DFT results

Ce2BeSiC [P21/m, no. 11] / r2SCAN meta-GGA / plasma frequency 1.53 eV / rms Fermi velocity 1.30 ×10⁵ m/s / resistivity times mean free path 36.5 ×10⁻¹⁶ Ω m² / lowest plasma frequency 1.27 eV / highest plasma frequency 1.79 eV / resistivity times mean free path along best axis 27.9 ×10⁻¹⁶ Ω m²
zirconium gold sulfide Zr3AuS [Cmcm, no. 63] / r2SCAN meta-GGA / mean Bader charge (Zr) 1.37 e / mean Bader charge (Au) -2.21 e / mean Bader charge (S) -1.89 e